First-principles data

| Formula | Symmetry | Functional | Result |
|---|---|---|---|
| Sr2InTaO6 | Fm-3m | r²SCAN | bulk over shear modulus 1.92; longitudinal sound speed 6.39 km/s; transverse sound speed 3.54 km/s; mean sound speed 3.95 km/s; Debye temperature 492 K; minimum lattice thermal conductivity 1.3 W/(m K) |
| Ca2AgBi | #123 | r2SCAN+rVV10 | field gradient Vzz (Ca) -0.39 ×10²¹ V/m²; field gradient's asymmetry (Ca) 0.29; quadrupole coupling size (Ca) 0.388 MHz; highest NQR line (Ca) 0.082 MHz; field gradient Vzz (Ag) -5.18 ×10²¹ V/m²; field gradient's asymmetry (Ag) 0.00 |
| Pr2Be2GeO7 | P-421m | r²SCAN | mean Bader basin volume (Pr) 16.8 Å³; mean Bader basin volume (Be) 1.4 Å³; mean Bader basin volume (Ge) 7.4 Å³; mean Bader basin volume (O) 14.2 Å³ |
| SrInPuBr6 | P-31c | r2SCAN+rVV10 | volume 38 Å³ per atom |
| ZrNi2Pt | P4/mmm | r²SCAN | reflectance (450 nm) 62 %; reflectance (550 nm) 62 %; reflectance (633 nm) 62 %; reflectance (650 nm) 62 % |
| Y8Sb3Te4S | #166 | r2SCAN+rVV10 | field gradient Vzz (Sb) -1.94 ×10²¹ V/m²; field gradient's asymmetry (Sb) 0.46; quadrupole coupling size (Sb) 25.5 MHz; highest NQR line (Sb) 7.36 MHz; field gradient Vzz (S) 0.71 ×10²¹ V/m²; field gradient's asymmetry (S) 0.00 |
| C16H18CdN12O2S2 | #2 | r2SCAN+rVV10 | energy above hull 199 meV/atom; cohesive energy 4.75 eV/atom; density 1.84 g/cm³ |
| YCoP | #194 | r²SCAN | bulk modulus 131 GPa |
| V3Fe | #225 | r²SCAN | site moments (Fe) 1.73 μB |
| TlInI2 | Amm2 | r2SCAN+rVV10 shifted to the HSE06 gap | calculated onset above band gap 0.05 eV; onset of direct absorption at 10 per μm 2.61 eV; direct absorption at 589 nm 1.7 per μm; efficiency of an ideal solar cell 0.5 μm thick by direct absorption 21.3 % |
| Ag2HgSnI6 | P1 | r2SCAN+rVV10 | volume 37 Å³ per atom |
| CaLa2HfO6 | #14 | r²SCAN | elastic constant (C11) 245 GPa; elastic constant (C12) 112 GPa; elastic constant (C13) 95.4 GPa; elastic constant (C22) 242 GPa; elastic constant (C23) 94.7 GPa; elastic constant (C33) 198 GPa |